Relaxed structures from a DFT study of the gas-phase protolysis Sc(NH2)Cl2 + NH3 → Sc(NH2)2Cl + HCl

They can include metastable forms and fragments. Learned potentials proposed many of the starting structures.

A free molecule (2 Cl, 2 H, 1 N and 1 Sc atoms, singlet), relaxed in ωB97X-D3(BJ):
6
pbc="F F F"
Sc -0.369 0.292 0.682
Cl 0.917 1.626 2.046
Cl -2.563 -0.324 0.998
N 0.495 -0.392 -0.917
H 1.453 -0.212 -1.196
H 0.066 -0.989 -1.614

The reactants' complex (2 Cl, 5 H, 2 N and 1 Sc atoms, singlet), relaxed in ωB97X-D3(BJ):
10
pbc="F F F"
Sc -0.05 -0.572 0.722
Cl 1.449 0.153 2.352
Cl -2.29 -1.081 1.115
N 0.769 -1.571 -0.759
H 1.763 -1.691 -0.915
H 0.273 -2.176 -1.404
N -0.431 1.489 -0.176
H -1.421 1.717 -0.126
H 0.084 2.197 0.341
H -0.145 1.537 -1.149
